Simulation summary

Crystal  Symmetry  System  Theory  Formation energy [eV]
Zn4CdMgO6  P3m1, No. 156  neutral Zn vacancy defect (site 1 of 4), 36-atom host supercell, chemical potentials taken from the elemental phases  PET-OMat-S (machine-learned potential)  5.06